At the GGA-PBE level, Ge<sub>2</sub>IrNi<sub>3</sub>Si<sub>2</sub> [Pm] shows a formation energy per atom of -0.40 eV per atom.
At the r²SCAN+rVV10 level, Se<sub>6</sub>Ti<sub>2</sub>W [C2/m] shows a formation energy per atom of -0.97 eV per atom.
As measured, ZrTiO4 (Pbcn) has a formation enthalpy of -2024.1 kJ/mol, or -3.4964 eV/atom (298 K). According to SevenNet-l3i5 (machine-learned potential), ordered Ti<sub>0.5</sub>Zr<sub>0.5</sub>O<sub>2</sub> [P-4m2] has a formation energy per atom of -3.05 eV per atom.
According to PET-OMat-S (machine-learned potential), A15 Cr<sub>3</sub>Pt (initially P42/mmc) has a formation energy per atom of 0.00 eV per atom.